Q: What does MPB, on r2SCAN with the gap of HSE06 give for AgCuZnSnSe4 (I-4) (gap: HSE06, wavelength: 2000, height: 310)?
A: The minimum pitch between two waveguides at 2000 nm is 1601 nm.